* Cr4CP3 [C2]: mBEEF (remark: doubtful: it includes the strain energy of another functional's geometry) heat of formation 0.21 eV per atom
* orthorhombic BaZn2Al5(010) [#71], 11.0 Å slab: DFT-PBEsol (remark: doubtful) electronic density of states near the Fermi level (within about 0.2 eV) 0.374 states/eV per atom
* trigonal MoVSe4 [#164], Ga_{V}, 1 out of 6: rVV10 electronic density of states near the Fermi level (within about 0.4 eV) 0.356 states/eV per atom, spin polarization near the Fermi level 10.01 %, total spin moment ms of the cell 4.575 Bohr magnetons, maximum spin magnetic moment on a single atom 0.963 Bohr magnetons
* orthorhombic CsAu2P [#63]: DFT-PBEsol V/N 30.7 Å³ per atom
* tetragonal NiAu2Zn3(101) [#123], 8.6 Å slab: DFT-HSE06 (remark: doubtful: it includes the strain energy of another functional's geometry) specific surface energy 1.18 J m-2
* monoclinic K3NaZn2Sn2 [#6], neutral H_{i}, supercell of 32 atoms: PBEsol+D3(BJ) (remark: doubtful) total spin moment ms of the cell 0.261 Bohr magnetons, maximum spin magnetic moment on a single atom 0.010 Bohr magnetons
* auricupride (AuCu3), Hf_{Cu}, 1 out of 24: DFT-r2SCAN electronic density of states near the Fermi level (within about 0.4 eV) 0.312 states/eV per atom
* hexagonal MnNiSn [#194]: DFT-PBEsol magnetization M 1.08 Bohr magnetons per atom
* orthorhombic Zn2TaN3 [#36]: DFT-r2SCAN heat of formation -0.69 eV per atom
* Ta5Pd [Cmmm], (100) surface, 6.9 Å film: EAM (force field) specific surface energy 1.82 J m-2
* hexagonal Nb3V2N5 [#187], neutral Va_{V}, supercell of 40 atoms: HSEsol (remark: doubtful) total spin moment ms of the cell 1.25 Bohr magnetons, maximum spin magnetic moment on a single atom 0.966 Bohr magnetons
* tetragonal MoIr5Al4(101) [#123], 8.6 Å slab: DFT-r2SCAN workfunction 4.06 eV
* trigonal Mg2HgZnTe4(11-20) [#156], 11.2 Å slab: DFT-r2SCAN E_vac − E_CBM 3.79 eV
* tetragonal TaNb2Ge2(100) [#127], 10.2 Å slab: BEEF-vdW electronic density of states near the Fermi level (within about 0.2 eV) 0.589 states/eV per atom
* tetragonal CeRu2P2 [#139], neutral Va_{Ce}, supercell of 25 atoms: DFT-PBEsol electronic density of states near the Fermi level (within about 0.4 eV) 1.379 states/eV per atom, spin polarization near the Fermi level 11.75 %, total spin moment ms of the cell 0.675 Bohr magnetons, maximum spin magnetic moment on a single atom 0.155 Bohr magnetons
* orthorhombic Hf3Ti3Al2 [#25]: DFT-PBEsol V/N 18.2 Å³ per atom
* orthorhombic Cs2Li4AsSb [#25], neutral Va_{Sb}, supercell of 32 atoms: r2SCAN+D3(BJ) total spin moment ms of the cell 0.993 Bohr magnetons, maximum spin magnetic moment on a single atom 0.017 Bohr magnetons
* orthorhombic Ti2NbRuAl4 [#47], neutral Ti_{Al} (next to 4 Al, 4 Nb and 4 Ti), supercell of 32 atoms: DFT-r2SCAN average outward breathing displacement of the defect's nearest neighbours 0.009 angstrom, largest displacement magnitude among host-lattice atoms 0.087 angstrom
* monoclinic Pb4SSe3(010) [#12], 4.3 Å slab: DFT-HSE06 calculated min. direct gap 2.294 eV
* orthorhombic MgNiO3 [#62]: r2SCAN+rVV10 heat of formation -1.72 eV per atom
* tetragonal HfVGe [#129]: DFT-HSE06 electronic density of states near the Fermi level (within about 0.2 eV) 0.289 states/eV per atom
* rutile-type MoO2(110), 13.9 Å slab: SCAN+rVV10 electronic density of states near the Fermi level (within about 0.2 eV) 0.426 states/eV per atom
* trigonal Co3AgCu2(11-20) [#156], 6.4 Å slab: DFT-HSE06 (remark: doubtful: it includes the strain energy of another functional's geometry) specific surface energy 1.13 J m-2
* monoclinic Cd4HgSe2Te3 [#8], Bi_{Te} (site 2 of 3), 1 out of 9: MS-B86bl (remark: doubtful: the moment doesn't fit the electron count, so bands are partly filled on this k-mesh) total spin moment ms of the cell 0.556 Bohr magnetons, maximum spin magnetic moment on a single atom 0.091 Bohr magnetons